decomposition of adsorbed CHCHO to adsorbed HCO and adsorbed CH on the Ru(10-11) surface; r²SCAN+rVV10//rev-vdW-DF2 (remark: the same calculation in rev-vdW-DF2 missed its lab check); activation energy from the adsorbed reactant: 0.72 eV
reaction MoCp(CO)2* → Mo(CO)2* + (Cp)* on Mo(321); rev-vdW-DF2 (remark: this method missed its lab check; the saddle has no imaginary mode on a rigid slab; the barrier may be too low, as DFT didn't follow the whole path; the saddle is mainly another motion than the bond's breaking); activation energy from the adsorbed reactant: 0.32 eV